DFT results

Within r2SCAN meta-GGA, orthorhombic Ru2Cr2La3SrO12 (Pmc21) is found to have an enthalpy of formation of -2.70 eV per atom.
Within RPBE, the (001) surface of Ti2CdN (C2/m) (remark: on (001), next to Cd) is found to have a RPBE energy barrier for dissociative chemisorption of H2(g) of 1.62 eV, a H2 dissociation TS energy (RPBE) of 1.62 eV and a RPBE energy of H2 fragments coadsorbed on neighboring sites of 0.83 eV.